| formula | space group | system | method | remark | highest zone-center phonon [cm-1] |
|---|---|---|---|---|---|
| LaLuCu2O2Se2 | P4mm | (100) in-plane biaxial strain of -1% | r2SCAN+D4 | without LO-TO splitting | 505 |
| Zn2PdNi | P4/mmm | - | hybrid DFT (HSE06) | without LO-TO splitting | 237 |
| Ag3As11 | Cm | (001) in-plane biaxial strain of +2% | MACE-MPA-0 (machine-learned potential) | without LO-TO splitting | 236 |
| Si3Sb4 | P6_3/m | - | DFT (LDA) | without LO-TO splitting | 344 |
| Hf2Zr2O | P4/mmm | - | BEEF-vdW | without LO-TO splitting | 444 |
| beta-cristobalite AlPO4 | F-43m | - | DFT (PBEsol) | without LO-TO splitting | 1172 |
| HfZrS2Se2 | Cm | under uniaxial strain of +3% in the [010] direction | HSE06+D3 | without LO-TO splitting | 308 |
| AgHg2GaTe4 | I-42m | - | DFT (r2SCAN) | without LO-TO splitting | 192 |
| InGa2AlP4 | I-4 | - | DFT (r2SCAN) | without LO-TO splitting | 423 |
| InGaB2N3Sb | Cm | - | MACE-MPA-0 (machine-learned potential) | without LO-TO splitting | 1002 |
| spinel CdIn2O4 | Fd-3m | -0.5% uniaxial strain along [001] | PET-OMat-S (machine-learned potential) | without LO-TO splitting | 564 |
| Al2SSe2 | Cc | (010) in-plane biaxial strain of +1% | DFT (r2SCAN) | without LO-TO splitting | 489 |